Within harmonic transition-state theory on r²SCAN+rVV10//rev-vdW-DF2, the reaction Ru(dmpd)2* + O* → Ru(CH3C(CH)CHC(CH2)CH3)(dmpd)* + OH* on Ru(0001) (dmpd: 2,4-dimethylpentadienyl) (remark: the same calculation in rev-vdW-DF2 missed its lab check on barriers; a lower path, on which other bonds change too, may exist) is found to have a log10 of the forward rate constant in s⁻¹ (200 °C, per site at unit coverages) of 1.8, a log10 of the forward rate constant in s⁻¹ (300 °C, per site at unit coverages) of 3.8, a log10 of the forward rate constant in s⁻¹ (400 °C, per site at unit coverages) of 5.3 and a log10 of the backward rate constant in s⁻¹ (300 °C, per site at unit coverages) of -22.1.
Within harmonic transition-state theory on optB88-vdW//rev-vdW-DF2, SiH3F* → SiH2F* + H* on Mo(111) (remark: the same calculation in rev-vdW-DF2 missed its lab check on barriers; it probably has a faster way to split) is found to have a log10 of the forward rate constant in s⁻¹ (200 °C) of 12.7, a log10 of the forward rate constant in s⁻¹ (300 °C) of 12.7, a log10 of the forward rate constant in s⁻¹ (400 °C) of 12.8, a log10 of the backward rate constant in s⁻¹ (300 °C, per site at unit coverages) of 0.7 and a log10 of the reaction probability per collision from the gas (300 °C) of 0.0.